First-principles data

Crystal, Space group, Functional, Result
intermetallic Ta₂Os, "P3̄m1, No. 164", RPA@r2SCAN, formation energy -0.18 eV per atom
Pb₃SeTe₂, "P3̄m1, No. 164", GW (G0W0@HSE06), calculated band gap 1.21 eV